Relaxed structures from a DFT study of these cases:
- an N vacancy with added 2 H near the interface of Si3N4 on the polar faces of Al0.25Ga0.75N
- an N vacancy near the interface of Si3N4 on the polar faces of Al0.25Ga0.75N

They can include metastable forms and reference structures, such as a clean host or a free molecule. Learned potentials proposed many of the starting structures, and made any amorphous part.

A periodic cell (Al20Ga55H23N145Si50, charge +1), relaxed in r2SCAN:
293
Lattice="11.4786 0 0 -0.4415 11.4701 0 -0.3003 -0.2072 23.7841" pbc="T T T"
H 7.283 10.299 0.018
N 10.199 1.195 0.469
N 0.043 6.628 0.538
N 9.175 4.403 0.677
N 6.991 1.973 0.775
N 3.831 2.711 0.831
N 0.751 3.518 0.834
N 6.09 5.022 0.765
N 2.127 8.893 0.837
N 10.565 9.674 0.817
N 4.303 11.075 0.775
N 1.637 0.41 0.942
N 3.101 5.801 0.941
N 8.305 7.364 0.918
N 5.246 8.038 0.906
N 7.472 10.414 1.004
Ga 8.743 2.49 1.23
Al 0.407 1.674 1.347
Ga 10.141 7.852 1.326
Al 9.253 10.961 1.306
Ga 6.538 0.269 1.413
Ga 3.36 0.889 1.432
Ga 5.688 3.18 1.386
Ga 10.954 4.869 1.393
Ga 7.835 5.565 1.44
Al 4.763 6.266 1.442
Ga 1.793 7.045 1.369
Al 0.842 10.181 1.408
Ga 2.579 4.094 1.45
Ga 6.989 8.625 1.54
Ga 3.903 9.325 1.49
N 8.794 2.501 3.24
N 9.233 10.926 3.229
N 0.363 1.748 3.265
N 5.662 3.308 3.345
N 10.971 4.84 3.306
N 10.104 7.834 3.29
N 0.864 10.067 3.322
N 6.531 0.194 3.364
N 3.493 0.944 3.379
N 2.579 4.051 3.4
N 7.827 5.535 3.367
N 4.824 6.323 3.366
N 1.738 7.107 3.371
N 3.9 9.311 3.418
N 6.952 8.603 3.451
Ga 1.686 0.436 3.911
Ga 10.104 1.231 3.93
Ga 7 2.002 3.911
Ga 9.211 4.27 3.929
Al 3.043 5.823 3.918
Ga 10.552 9.639 3.925
Ga 3.902 2.744 3.975
Ga 0.809 3.511 3.957
Al 6.081 5.044 3.955
Ga -0.029 6.603 3.985
Ga 8.336 7.332 3.966
Al 5.218 8.07 4.007
Al 2.141 8.849 3.995
Ga 7.461 10.426 3.959
Ga 4.347 11.133 4.026
N 6.092 5.024 5.841
N 1.696 0.447 5.888
N 10.108 1.212 5.886
N 6.992 1.943 5.886
N 3.891 2.737 5.92
N 0.782 3.537 5.916
N 9.267 4.276 5.881
N 3 5.84 5.85
N -0.028 6.554 5.944
N 8.336 7.338 5.916
N 5.2 8.12 5.893
N 2.173 8.844 5.903
N 10.542 9.633 5.886
N 7.432 10.442 5.919
N 4.374 11.116 5.982
Ga 7.869 5.512 6.432
Al 6.552 0.201 6.517
Ga 0.394 1.73 6.548
Ga 8.766 2.476 6.489
Ga 5.666 3.234 6.509
Ga 2.576 4.046 6.514
Al 10.991 4.795 6.509
Ga 4.775 6.313 6.51
Al 1.724 7.09 6.494
Ga 10.115 7.861 6.523
Ga 6.982 8.636 6.485
Al 3.903 9.354 6.528
Ga 0.839 10.136 6.549
Ga 9.223 10.905 6.536
Ga 3.456 0.95 6.551
N 6.548 0.199 8.422
N 8.761 2.476 8.436
N 10.999 4.795 8.412
N 7.813 5.479 8.366
N 1.72 7.097 8.391
N 3.948 9.311 8.425
N 3.428 0.986 8.517
N 0.433 1.702 8.526
N 5.623 3.249 8.469
N 2.62 4.011 8.482
N 4.836 6.312 8.478
N 10.072 7.895 8.503
N 6.974 8.612 8.461
N 0.853 10.181 8.528
N 9.232 10.91 8.489
Ga 8.288 7.286 8.872
Ga 9.217 4.274 8.971
Al 6.078 4.99 9.009
Ga -0.044 6.611 9.043
Ga 10.106 1.232 9.095
Ga 6.982 1.981 9.076
Al 3.891 2.741 9.089
Ga 0.853 3.521 9.121
Ga 3.024 5.821 9.092
Al 5.255 8.08 9.053
Ga 2.171 8.858 9.117
Ga 7.452 10.419 9.082
Ga 4.322 11.127 9.056
Al 1.729 0.45 9.168
Ga 10.568 9.701 9.214
H 7.849 6.719 10.486
N 9.219 4.288 10.916
N 6.049 4.916 10.92
N 5.361 8.089 10.942
N 10.098 1.339 11.039
N 3.874 2.756 10.995
N 2.972 5.881 11.05
N -0.092 6.726 10.963
N 7.463 10.507 11.031
N 4.282 11.05 10.999
N 1.717 0.488 11.099
N 7.039 1.989 11.056
N 0.821 3.542 11.126
N 2.231 8.821 11.084
N 10.638 9.866 11.23
Ga 7.798 5.436 11.417
Ga 10.976 4.923 11.492
Ga 4.814 6.291 11.549
Ga 6.472 0.175 11.589
Al 0.376 1.742 11.644
Al 8.791 2.562 11.559
Ga 5.627 3.172 11.63
Ga 9.925 8.094 11.602
Ga 7.267 8.652 11.565
Al 4.006 9.255 11.593
Ga 3.494 0.965 11.7
Al 1.642 7.113 11.668
Ga 9.171 11.082 11.746
Ga 2.609 4.087 11.775
Ga 1 10.15 11.877
H 0.233 1.555 13.221
H 3.82 1.143 13.295
N 6.084 -0.028 13.415
N 8.915 2.959 13.371
N 10.757 5.241 13.424
N 8.073 5.805 13.408
N 5.147 6.075 13.458
N 1.398 7.163 13.548
N 10.019 7.855 13.513
N 6.993 8.301 13.457
N 4.067 8.673 13.549
N 5.559 3.128 13.713
N 2.958 4.319 13.653
H 7.095 5.634 13.697
N 9.018 0.017 13.803
N 1.596 9.849 13.823
H 6.541 3.32 13.936
H -0.057 4.56 13.852
Si 9.185 4.55 13.911
H 4.277 9.612 13.935
Si 5.492 7.641 14.044
Si 8.441 7.564 14.022
Si -0.198 6.868 14.121
Si 4.558 4.646 14.216
H 0.43 2.681 14.269
Si 2.385 8.355 14.32
Si 5.544 1.308 14.418
H 9.322 10.997 14.352
Si 6.948 11.192 14.483
Si 8.814 1.725 14.562
N 0.53 3.436 14.965
N 7.228 1.394 15.116
Si 2.163 3.919 15.111
Si 0.892 10.619 15.108
N 1.503 0.826 15.365
N 10.662 10.653 15.528
N 9.183 4.36 15.577
N 3.354 2.747 15.692
N 8.465 7.873 15.726
N 4.633 0.456 15.764
N 10.081 1.86 15.752
N 5.688 7.662 15.754
N 6.584 10.185 15.788
N 4.715 4.834 15.941
N -0.384 6.798 15.867
Si 10.605 3.476 16.015
N 2.806 8.053 16.004
Si -0.121 0.817 16.132
Si 3.002 1.187 16.138
H 9.06 5.159 16.188
N 1.95 5.263 16.245
Si 7.025 8.603 16.312
N 1.283 10.039 16.747
Si 4.529 3.34 16.834
Si 9.816 7.596 16.764
Si 4.366 7.933 16.753
Si 5.258 10.871 16.782
H 6.411 2.059 16.915
Si 0.501 5.758 17.008
Si 3.445 5.396 17.056
Si -0.369 10.212 17.153
N 4.241 9.578 17.387
N 11.058 4.218 17.455
Si 2.503 9.175 17.455
N 5.685 2.36 17.571
H 6.81 6.053 17.688
N 2.581 1.361 17.784
N 10.304 8.926 17.797
N -0.161 0.329 17.853
N 9.395 6.438 17.939
N 4.057 6.703 17.95
N 6.847 0.125 18.029
N 3.488 4.004 18.047
N 7.08 8.771 18.015
H 2.039 0.618 18.198
N 0.602 6.75 18.44
H 8.718 2.146 18.541
Si 7.923 5.997 18.649
Si 7.366 10.367 18.741
Si 2.665 2.736 18.793
Si 10.052 3.888 18.906
Si 5.906 1.281 19.01
N 9.635 2.21 18.976
N 8.348 4.432 19.19
Si 10.564 6.513 19.229
N 2.1 8.852 19.186
Si 10.353 0.69 19.278
N 8.974 10.675 19.36
Si 10.106 9.301 19.504
Si 6.497 8.128 19.582
Si 4.272 6.28 19.679
N 4.973 -0.062 19.808
N 1.29 3.03 19.819
Si 1.602 7.271 19.796
N 10.926 4.977 19.927
N 3.809 2.304 19.974
N 5.42 4.906 20.015
N 2.561 5.861 20.123
N 7.495 6.864 20.102
N 4.888 7.926 20.126
N 6.396 2.481 20.225
N 9.895 7.773 20.17
N 6.635 9.758 20.176
Si 7.106 4.049 20.293
N 2.136 0.322 20.357
Si 1.713 10.067 20.436
Si 1.121 4.654 20.469
N -0.032 9.892 20.456
Si 3.769 0.743 20.65
Si 4.89 3.373 20.61
Si 4.776 9.74 20.66
Si 1.122 1.597 20.906
N 10.982 0.937 20.993
H -0.391 10.707 20.971
Si 8.692 7.375 21.326
N 0.702 7.369 21.412
H 0.161 8.234 21.373
N 3.132 9.879 21.529
Si 7.255 10.098 21.776
N 8.362 0.286 22.012
N 7.346 4.323 22.032
N 0.771 4.829 22.181
N 9.546 6.03 22.215
N 8.203 8.75 22.177
H 7.558 0.832 22.347
N 4.067 0.942 22.328
N 4.504 3.648 22.266
N 5.525 10.148 22.262
Si 9.803 1.256 22.372
N 1.664 2.296 22.391
N 10.105 3.036 22.375
H 5.468 6.142 22.394
Si -0.163 6.242 22.501
Si 8.956 4.404 22.686
Si 5.762 4.751 22.795
Si 4.044 10.828 22.81
Si 3.419 2.413 22.895
Si 0.367 3.349 22.895
H 1.902 8.666 23.599
H 10.215 9.444 23.576
H 7.946 7.314 23.691
H 4.978 7.892 23.669

A periodic cell (Al20Ga55H23N145Si50, charge +3), relaxed in r2SCAN:
293
Lattice="11.4786 0 0 -0.4415 11.4701 0 -0.3003 -0.2072 23.7841" pbc="T T T"
H 7.276 10.3 0.028
N 10.194 1.202 0.475
N 0.04 6.633 0.544
N 9.174 4.409 0.685
N 6.99 1.982 0.791
N 3.832 2.716 0.835
N 0.748 3.524 0.84
N 6.089 5.029 0.771
N 2.125 8.9 0.841
N 10.56 9.68 0.825
N 4.303 11.082 0.778
N 8.303 7.371 0.932
N 5.246 8.045 0.92
N 1.634 0.418 0.954
N 3.099 5.806 0.965
N 7.466 10.419 1.013
Ga 8.743 2.498 1.23
Al 0.402 1.681 1.347
Ga 10.139 7.857 1.329
Al 9.248 10.97 1.305
Ga 6.534 0.277 1.413
Ga 3.36 0.896 1.429
Ga 5.685 3.19 1.389
Ga 10.952 4.874 1.395
Ga 7.834 5.571 1.445
Al 4.765 6.271 1.446
Ga 1.789 7.053 1.366
Al 0.838 10.188 1.405
Ga 2.575 4.094 1.45
Ga 3.901 9.333 1.489
Ga 6.987 8.631 1.55
N 9.227 10.938 3.236
N 0.355 1.756 3.271
N 8.79 2.514 3.253
N 10.965 4.847 3.315
N 10.098 7.843 3.307
N 0.858 10.076 3.325
N 6.527 0.205 3.372
N 3.491 0.954 3.383
N 5.66 3.32 3.357
N 2.574 4.053 3.406
N 7.826 5.549 3.384
N 4.825 6.33 3.378
N 1.732 7.115 3.377
N 3.895 9.321 3.423
N 6.95 8.612 3.472
Ga 1.683 0.447 3.897
Ga 10.098 1.244 3.928
Ga 6.997 2.014 3.909
Ga 9.206 4.281 3.934
Al 3.039 5.827 3.9
Ga 10.547 9.653 3.915
Ga 3.9 2.752 3.971
Ga 0.804 3.516 3.952
Al 6.082 5.053 3.959
Ga -0.031 6.608 3.977
Ga 8.333 7.342 3.973
Al 5.209 8.078 4.002
Al 2.135 8.858 3.985
Ga 7.457 10.442 3.951
Ga 4.343 11.144 4.02
N 2.994 5.842 5.845
N 1.693 0.461 5.889
N 10.099 1.227 5.895
N 6.989 1.957 5.9
N 3.892 2.747 5.927
N 0.773 3.543 5.921
N 9.255 4.294 5.906
N 6.1 5.036 5.86
N 5.184 8.129 5.9
N 2.161 8.854 5.899
N 10.538 9.653 5.89
N 7.423 10.46 5.926
N -0.032 6.559 5.953
N 8.332 7.359 5.962
N 4.37 11.13 5.987
Ga 7.866 5.524 6.444
Al 6.543 0.218 6.513
Ga 3.453 0.962 6.542
Ga 0.389 1.737 6.54
Ga 8.761 2.49 6.493
Ga 5.663 3.245 6.509
Ga 2.568 4.046 6.497
Al 10.986 4.797 6.508
Ga 4.764 6.312 6.488
Al 1.726 7.097 6.472
Ga 10.138 7.88 6.495
Ga 6.953 8.666 6.452
Al 3.884 9.374 6.507
Ga 0.838 10.153 6.53
Ga 9.214 10.922 6.522
N 6.542 0.21 8.436
N 10.993 4.795 8.422
N 7.822 5.544 8.442
N 1.724 7.099 8.378
N 3.918 9.331 8.411
N 3.428 0.995 8.524
N 0.422 1.698 8.531
N 8.759 2.503 8.455
N 5.632 3.275 8.485
N 2.61 4.001 8.475
N 4.821 6.306 8.465
N 10.095 7.912 8.521
N 6.935 8.63 8.475
N 0.845 10.192 8.527
N 9.216 10.918 8.492
Ga 8.301 7.351 8.701
Ga 9.213 4.3 8.998
Al 6.085 5.018 9.013
Ga -0.027 6.594 9.002
Al 5.19 8.076 8.988
Ga 4.312 11.136 9.049
Ga 10.097 1.241 9.093
Ga 6.981 1.996 9.072
Al 3.896 2.751 9.079
Ga 0.849 3.51 9.114
Ga 3.013 5.802 9.059
Ga 2.151 8.861 9.095
Ga 7.441 10.433 9.057
Al 1.727 0.459 9.155
Ga 10.564 9.721 9.171
N 9.194 4.341 10.938
N 6.108 4.985 10.919
N 0.005 6.646 10.942
N 5.198 8.057 10.895
N 10.074 1.298 11.048
N 3.901 2.764 10.992
N 2.966 5.824 11.019
H 8.075 7.343 10.965
N 4.285 11.041 11.008
N 1.716 0.475 11.102
N 7.051 1.968 11.056
N 0.812 3.501 11.126
N 2.187 8.806 11.078
N 7.466 10.369 11.052
N 10.582 9.812 11.214
Ga 6.923 8.597 11.433
Ga 10.981 4.864 11.53
Ga 4.76 6.243 11.536
Ga 6.478 0.162 11.598
Al 8.793 2.568 11.565
Ga 5.657 3.188 11.629
Ga 7.789 5.442 11.616
Al 3.927 9.271 11.595
Ga 3.508 0.978 11.695
Al 0.358 1.714 11.656
Al 1.723 7.061 11.674
Ga 10.461 8.027 11.72
Ga 2.597 4.044 11.783
Ga 9.138 11.061 11.801
Ga 1.026 10.175 11.89
H 0.218 1.496 13.226
H 3.856 1.151 13.296
N 6.132 -0.006 13.43
N 8.941 2.979 13.361
N 10.808 5.209 13.447
N 8.094 5.799 13.45
N 5.039 6.069 13.424
N 6.981 8.234 13.385
N 1.396 7.169 13.534
N 10.018 7.816 13.497
N 4.064 8.682 13.544
N 2.943 4.285 13.648
N 5.569 3.142 13.694
N 9.028 0.031 13.818
H 6.982 9.184 13.757
N 1.585 9.85 13.812
H 6.538 3.371 13.941
H -0.016 4.522 13.881
Si 9.175 4.578 13.93
Si 8.457 7.383 14.032
H 4.28 9.607 13.958
Si 5.395 7.553 14.076
Si 4.546 4.62 14.212
Si -0.173 6.812 14.153
H 0.441 2.649 14.301
Si 2.375 8.361 14.331
Si 5.525 1.334 14.414
H 9.338 11.033 14.389
Si 6.971 11.298 14.546
Si 8.833 1.785 14.578
N 0.541 3.408 14.986
N 7.238 1.459 15.139
Si 2.168 3.902 15.122
Si 0.889 10.623 15.11
N 1.515 0.823 15.364
N 10.662 10.658 15.521
N 9.2 4.345 15.588
N 3.38 2.737 15.684
N 5.691 7.673 15.741
N 8.464 7.868 15.692
N 4.641 0.447 15.752
N 10.091 1.859 15.763
N 6.604 10.174 15.751
N 4.711 4.838 15.928
N -0.384 6.795 15.871
Si 10.618 3.473 16.036
N 2.81 8.049 15.992
Si -0.111 0.819 16.143
Si 3.011 1.184 16.145
H 9.015 5.107 16.229
N 1.947 5.264 16.235
Si 7.04 8.597 16.327
N 1.277 10.02 16.734
Si 4.54 3.345 16.839
Si 9.811 7.593 16.768
Si 4.364 7.931 16.761
Si 5.256 10.866 16.782
H 6.429 2.074 16.925
Si 0.505 5.749 17.027
Si 3.441 5.395 17.052
Si -0.374 10.208 17.151
N 4.241 9.574 17.375
N 11.072 4.22 17.469
Si 2.498 9.174 17.465
N 5.689 2.359 17.571
H 6.812 6.048 17.69
N 2.58 1.364 17.782
N 10.288 8.927 17.787
N -0.152 0.325 17.853
N 9.391 6.436 17.934
N 4.06 6.701 17.943
N 6.839 0.114 18.013
N 3.486 4.004 18.037
N 7.082 8.769 18.013
H 2.034 0.625 18.199
N 0.601 6.76 18.439
H 8.711 2.153 18.576
Si 7.922 5.992 18.657
Si 7.366 10.37 18.745
Si 2.67 2.737 18.798
Si 10.059 3.888 18.923
Si 5.897 1.281 19.013
N 9.646 2.211 18.97
N 8.357 4.431 19.198
Si 10.564 6.515 19.232
N 2.103 8.856 19.185
Si 10.358 0.691 19.284
N 8.974 10.679 19.352
Si 10.102 9.303 19.505
Si 6.498 8.126 19.592
Si 4.275 6.276 19.684
N 4.973 -0.069 19.803
N 1.302 3.033 19.826
Si 1.603 7.274 19.803
N 10.934 4.983 19.932
N 3.832 2.295 19.957
N 5.423 4.903 20.011
N 2.563 5.864 20.12
N 7.497 6.863 20.105
N 4.886 7.926 20.121
N 6.407 2.477 20.226
N 9.891 7.774 20.167
N 6.638 9.757 20.176
Si 7.113 4.045 20.301
N 2.138 0.327 20.356
N -0.033 9.896 20.445
Si 1.713 10.073 20.438
Si 1.129 4.658 20.478
Si 4.898 3.37 20.613
Si 3.772 0.74 20.651
Si 4.774 9.738 20.663
Si 1.124 1.599 20.913
N 10.984 0.938 20.996
H -0.393 10.708 20.965
Si 8.694 7.377 21.333
N 0.701 7.374 21.411
H 0.16 8.238 21.373
N 3.131 9.883 21.528
Si 7.256 10.1 21.78
N 8.362 0.288 22.011
N 7.346 4.326 22.037
N 0.776 4.834 22.188
N 9.547 6.034 22.219
N 8.203 8.751 22.181
H 7.554 0.841 22.323
N 4.069 0.946 22.328
N 4.505 3.65 22.266
N 5.525 10.148 22.263
Si 9.801 1.26 22.374
N 1.665 2.298 22.398
N 10.105 3.04 22.378
H 5.466 6.146 22.397
Si -0.163 6.246 22.504
Si 8.956 4.408 22.691
Si 5.761 4.756 22.798
Si 4.045 10.832 22.812
Si 3.42 2.416 22.898
Si 0.367 3.353 22.899
H 1.901 8.674 23.602
H 10.208 9.447 23.584
H 7.942 7.323 23.704
H 4.983 7.899 23.682

A periodic cell (Al20Ga55H23N145Si50, charge +3), relaxed in r2SCAN:
293
Lattice="11.4786 0 0 -0.4415 11.4701 0 -0.3003 -0.2072 23.7841" pbc="T T T"
H 7.281 10.298 0.025
N 10.195 1.198 0.472
N 0.041 6.63 0.54
N 9.174 4.406 0.682
N 6.991 1.979 0.789
N 3.832 2.714 0.832
N 0.748 3.522 0.837
N 6.09 5.026 0.768
N 2.127 8.897 0.837
N 10.563 9.677 0.821
N 4.303 11.079 0.776
N 8.305 7.367 0.928
N 5.248 8.042 0.916
N 1.636 0.416 0.952
N 3.101 5.804 0.962
N 7.469 10.417 1.01
Ga 8.744 2.495 1.227
Al 0.404 1.678 1.343
Ga 10.14 7.855 1.325
Al 9.251 10.966 1.302
Ga 6.536 0.273 1.409
Ga 3.362 0.893 1.427
Ga 5.686 3.187 1.386
Ga 2.576 4.093 1.446
Ga 10.952 4.872 1.391
Ga 7.835 5.568 1.442
Al 4.767 6.269 1.442
Ga 1.79 7.05 1.362
Al 0.841 10.185 1.402
Ga 6.989 8.628 1.546
Ga 3.903 9.329 1.486
N 9.231 10.935 3.232
N 0.359 1.754 3.267
N 8.793 2.512 3.25
N 10.969 4.845 3.313
N 10.103 7.84 3.303
N 0.862 10.073 3.323
N 6.53 0.203 3.369
N 3.495 0.952 3.381
N 5.663 3.319 3.355
N 2.578 4.052 3.402
N 7.829 5.546 3.38
N 4.829 6.328 3.375
N 1.736 7.112 3.373
N 3.899 9.319 3.42
N 6.954 8.609 3.467
Ga 1.687 0.445 3.892
Ga 10.102 1.241 3.923
Ga 7 2.011 3.905
Ga 0.809 3.514 3.947
Ga 9.209 4.279 3.93
Al 3.044 5.826 3.897
Ga 10.551 9.65 3.911
Ga 7.46 10.438 3.947
Ga 3.904 2.75 3.968
Al 6.086 5.052 3.958
Ga -0.026 6.606 3.974
Ga 8.337 7.339 3.968
Al 5.214 8.076 3.999
Al 2.14 8.856 3.982
Ga 4.346 11.142 4.016
N 3.004 5.841 5.843
N 1.698 0.459 5.884
N 10.105 1.224 5.889
N 6.994 1.955 5.896
N 3.898 2.747 5.923
N 0.782 3.541 5.916
N 9.262 4.292 5.903
N 6.107 5.037 5.86
N 5.192 8.128 5.897
N 2.168 8.852 5.896
N 10.543 9.65 5.886
N 7.428 10.457 5.922
N -0.024 6.558 5.95
N 8.339 7.356 5.954
N 4.374 11.128 5.983
Ga 7.873 5.524 6.443
Al 6.548 0.215 6.507
Ga 3.457 0.962 6.536
Ga 0.394 1.736 6.533
Ga 8.766 2.487 6.485
Ga 5.669 3.245 6.504
Ga 2.576 4.048 6.496
Al 10.996 4.796 6.5
Ga 4.772 6.315 6.49
Al 1.734 7.095 6.47
Ga 10.141 7.876 6.492
Ga 6.963 8.66 6.452
Al 3.892 9.371 6.505
Ga 0.843 10.15 6.523
Ga 9.219 10.92 6.516
N 6.547 0.209 8.429
N 8.766 2.497 8.447
N 11.008 4.791 8.414
N 7.834 5.538 8.442
N 1.737 7.097 8.377
N 3.928 9.328 8.409
N 3.431 0.999 8.517
N 0.427 1.698 8.524
N 5.639 3.276 8.48
N 2.623 4.008 8.476
N 4.835 6.314 8.47
N 10.104 7.907 8.519
N 6.949 8.625 8.471
N 0.851 10.19 8.518
N 9.22 10.916 8.486
Ga 8.309 7.349 8.727
Ga 9.232 4.288 8.979
Al 6.091 5.018 9.009
Ga -0.014 6.591 8.991
Al 5.209 8.084 9.001
Ga 4.314 11.137 9.038
Al 1.732 0.457 9.147
Ga 10.103 1.237 9.087
Ga 6.986 1.995 9.06
Al 3.905 2.752 9.078
Ga 0.863 3.507 9.106
Ga 3.031 5.808 9.067
Ga 2.158 8.861 9.088
Ga 7.444 10.425 9.052
Ga 10.57 9.72 9.16
N 9.222 4.331 10.928
N 6.141 4.996 10.921
N 0.02 6.637 10.934
H 8.188 7.193 10.932
N 5.206 8.078 10.908
N 10.078 1.302 11.042
N 7.053 1.979 11.046
N 3.915 2.771 10.989
N 2.997 5.836 11.034
N 7.468 10.401 11.033
N 4.276 11.045 10.991
N 1.712 0.472 11.088
N 0.833 3.5 11.124
N 2.178 8.806 11.073
N 10.578 9.808 11.203
Ga 7.866 5.554 11.448
Ga 11.003 4.857 11.51
Ga 6.462 0.188 11.58
Al 0.364 1.712 11.646
Al 8.793 2.57 11.554
Ga 5.672 3.204 11.626
Ga 4.798 6.253 11.556
Ga 6.823 8.744 11.614
Al 3.908 9.28 11.594
Ga 3.501 0.981 11.694
Al 1.729 7.062 11.673
Ga 10.453 8.016 11.683
Ga 2.617 4.05 11.78
Ga 9.142 11.064 11.795
Ga 1.019 10.175 11.885
H 0.217 1.491 13.218
H 3.788 1.132 13.283
N 6.097 -0.033 13.403
N 8.922 2.948 13.363
N 10.764 5.21 13.429
N 6.976 8.246 13.404
N 8.068 5.789 13.452
N 5.128 6.055 13.455
N 1.376 7.161 13.531
N 9.99 7.785 13.455
N 4.052 8.665 13.538
N 2.945 4.31 13.649
N 5.564 3.124 13.703
H 7.088 5.599 13.725
N 9.026 -0.008 13.798
N 1.576 9.84 13.808
H -0.059 4.518 13.878
Si 9.188 4.527 13.93
H 4.263 9.595 13.946
H 6.539 3.319 13.952
Si 8.418 7.528 14.02
Si -0.196 6.812 14.146
Si 5.457 7.608 14.06
Si 4.544 4.621 14.224
H 0.435 2.649 14.29
Si 2.369 8.349 14.33
Si 5.551 1.304 14.424
H 9.331 10.986 14.371
Si 6.952 11.195 14.489
Si 8.823 1.721 14.562
N 0.523 3.423 14.961
N 7.237 1.39 15.106
Si 2.157 3.909 15.117
Si 0.887 10.616 15.107
N 1.503 0.82 15.358
N 10.658 10.644 15.519
N 9.182 4.337 15.588
N 4.634 0.449 15.749
N 10.085 1.845 15.746
N 3.357 2.741 15.681
N 5.691 7.659 15.747
N 8.466 7.889 15.698
N 6.579 10.175 15.773
N 4.71 4.83 15.937
N -0.399 6.791 15.862
Si 10.606 3.458 16.032
N 2.803 8.043 15.992
Si -0.12 0.805 16.138
Si 3.001 1.183 16.136
H 9.041 5.124 16.212
N 1.94 5.262 16.233
Si 7.024 8.605 16.319
N 1.278 10.021 16.733
Si 4.525 3.337 16.839
Si 9.804 7.594 16.77
Si 4.361 7.926 16.755
Si 5.256 10.868 16.786
H 6.421 2.069 16.928
Si 0.496 5.746 17.02
Si 3.434 5.392 17.056
Si -0.373 10.201 17.152
N 4.235 9.572 17.372
N 11.062 4.212 17.459
Si 2.497 9.17 17.463
N 5.678 2.354 17.57
H 6.805 6.042 17.687
N -0.158 0.319 17.849
N 2.578 1.358 17.776
N 10.291 8.921 17.791
N 9.385 6.43 17.929
N 4.052 6.699 17.943
N 6.837 0.118 18.022
N 3.475 3.999 18.038
N 7.08 8.766 18.011
H 2.045 0.613 18.199
N 0.594 6.753 18.432
H 8.694 2.146 18.597
Si 7.915 5.988 18.654
Si 7.361 10.366 18.744
Si 2.662 2.729 18.797
Si 10.05 3.882 18.918
Si 5.892 1.277 19.015
N 9.64 2.205 18.963
N 8.35 4.426 19.194
Si 10.558 6.51 19.228
N 2.095 8.851 19.183
Si 10.353 0.685 19.281
N 8.97 10.674 19.352
Si 10.098 9.298 19.506
Si 6.493 8.123 19.586
Si 4.269 6.275 19.683
N 4.967 -0.073 19.804
N 1.293 3.027 19.822
Si 1.596 7.269 19.797
N 10.928 4.977 19.924
N 3.823 2.292 19.957
N 5.417 4.9 20.009
N 2.556 5.859 20.115
N 7.491 6.858 20.102
N 4.882 7.923 20.119
N 6.4 2.475 20.224
N 9.885 7.768 20.163
N 6.633 9.753 20.175
Si 7.106 4.043 20.299
N 2.132 0.321 20.353
N -0.038 9.89 20.449
Si 1.708 10.067 20.438
Si 1.123 4.652 20.473
Si 4.89 3.368 20.611
Si 3.766 0.735 20.65
Si 4.77 9.734 20.662
Si 1.119 1.594 20.91
N 10.979 0.933 20.993
H -0.397 10.704 20.967
Si 8.688 7.371 21.33
N 0.696 7.368 21.405
H 0.156 8.233 21.369
N 3.126 9.878 21.528
Si 7.252 10.095 21.778
N 8.359 0.284 22.01
N 7.342 4.322 22.034
N 0.771 4.83 22.183
N 9.544 6.029 22.216
N 8.2 8.746 22.178
H 7.552 0.835 22.328
N 4.065 0.941 22.327
N 4.501 3.647 22.264
N 5.521 10.144 22.262
Si 9.798 1.256 22.371
N 1.661 2.294 22.395
N 10.102 3.035 22.376
H 5.463 6.143 22.394
Si -0.167 6.242 22.5
Si 8.953 4.404 22.688
Si 5.758 4.752 22.795
Si 4.042 10.827 22.81
Si 3.417 2.412 22.895
Si 0.364 3.349 22.895
H 1.904 8.672 23.599
H 10.211 9.444 23.58
H 7.944 7.319 23.701
H 4.984 7.897 23.678
